First-principles data

cubic Nb$_2$CrRu (space group Fm$\bar{3}$m) by GGA-PBEsol => computed E$_{gap}$ 0.00 eV
TiSiC2 (space group P63mc) by HSE03 => computed E$_{gap}$ 1.77 eV
Ag2GeS2Te (space group Imm2), +1.5% shear strain between [001] and [100] by HSE06 hybrid DFT => computed E$_g$ (direct) 1.053 eV, strain-induced change in total energy 0.351 meV per atom, stress in shear 0.291 GPa
monoclinic ZnMg$_4$Se$_2$Te$_3$ (space group C2/m) by r2SCAN meta-GGA => crystallographic density D$_x$ 4.843 g/cm3, mean nearest-neighbour distance 2.668 Å, a-axis lattice constant 13.64 Å, cell length b 4.109 Å, cell length c 10.04 Å, β (conventional cell) 121.0 °